- splitting of surface-bound HCOOH into surface-bound HCOO and one H adatom on Ru(0001) with C6H5C2H5 preadsorbed at an areal density of 1.3 nm⁻², 1.59 nm² cell, PhEt: ethylbenzene: rev-vdW-DF2 (remark: this method missed its lab check on clean surfaces' barriers; any barrier to entering the layer is left out) transition-state energy relative to the gas-phase reactant -0.53 eV